Simulation summary

Compound	Method	Remark	0 K thermochemical threshold energy [eV]
polar dissociation of an isolated WClBr₄ molecule to WBr₄⁺ and Cl⁻ by electron impact	CCSD(T)//ωB97X-D3(BJ)	not checked against measurements; some of this molecule's thresholds have a large triples correction	6.92